Calculated properties

Compound & Space group & System & Functional & Remark & Volume [Å³/atom] \\
\hline
orthorhombic Nd₂Cu₂Cd & Immm, orthorhombic & - & PET-OMat-S (machine-learned potential) & - & 22.7 \\
NbCr4Mo5 & P4/mmm & - & GAM & - & 14.3 \\
TiTa3C4 & C2/m & - & DFT-r2SCAN & - & 10.9 \\
monoclinic Ge₆S₂SeTe₃ & C2/m, monoclinic & - & PET-OMat-S (machine-learned potential) & - & 24.0 \\
trigonal MnCo₄Pd & P3m1, trigonal & - & PET-OMat-S (machine-learned potential) & - & 11.7 \\
orthorhombic ordered Mg₀.₇₅Hg₀.₂₅Se & Pmm2, orthorhombic & - & DFT-r2SCAN & - & 27.0 \\
rhombohedral Sc₄Co₂Cu & R-3m, rhombohedral & - & MACE-MPA-0 (machine-learned potential) & - & 17.6 \\
cubic Rb₃MnH₆ & Fm-3m, cubic & - & DFT-r2SCAN & - & 16.4 \\
orthorhombic Ni₂AgCu₆Sn₃ & Imm2, orthorhombic & at 20 GPa & DFT-r2SCAN & - & 12.7 \\
ZrCo2Al & P4/mmm & P4/mmm order with 67% unlike pairs & DFT-r2SCAN & doubtful & 13.9 \\
orthorhombic RuPt₂AgAl₄ & Pmmm, orthorhombic & - & MACE-MPA-0 (machine-learned potential) & - & 14.6 \\
trigonal V₂IrNi₂Si₄ & P3m1, trigonal & -2% [0001] uniaxial strain & DFT-PBEsol & - & 14.0 \\
hexagonal LaPt₂Ga & P6₃/mmc, hexagonal & - & BLYP & - & 22.2 \\
CrPd3 & I4/mmm & -1.6% biaxial strain in the (001) plane & SevenNet-l3i5 (machine-learned potential) & - & 14.8 \\
ZrPdSi & Pnma & - & DFT-HSE06 & - & 16.3 \\
monoclinic Po₃AsP & P2/c, monoclinic & +2.25% (100) biaxial strain & rev-vdW-DF2 & - & 30.1 \\